Simulation summary

PBEsol+DMFT gives Hf2RuAl3 (space group P63/mmc) a maximum long-time d-shell magnetic moment in the paramagnetic phase of 0.102 μ_B, a largest instantaneous d-shell magnetic moment of 1.480 μ_B and a mass enhancement m*/m of 1.030.
DFT (r2SCAN) predicts that CdGa2S2Se2 (space group P1) has an E_form of -0.80 eV/atom.
hybrid DFT (HSE06) predicts that In2Al2PAs3 (space group Cmm2) (+1.5% biaxial strain in the (001) plane) has a calculated Eg^dir of 1.638 eV, an E(ε) − E(0) of 3.496 meV/atom and a half-trace of the in-plane stress tensor (compression negative) of 1.490 GPa.
DFT (r2SCAN) predicts that Fe2NbZr3 (space group P4/mmm) has an E_form of 0.07 eV/atom.
DFT (r2SCAN) gives Co2GeSiSr2 (space group P4mm) an electronic DOS in a window of about ±0.2 eV centered on the Fermi energy of 0.529 states/eV per atom.
DFT (PBEsol) gives cubic SnTiO3 (space group Pm-3m) (started as Pm-3m) a mean atomic volume of 11.9 Å³/atom.
MACE-MPA-0 (machine-learned potential) predicts that Al4IrNi2Pt (space group I4mm) (remark: without LO-TO splitting) has a highest Γ-point phonon frequency of 329 cm^-1.
DFT (r2SCAN) gives GaPd3 (space group P63/mmc) a mean atomic volume of 14.7 Å³/atom.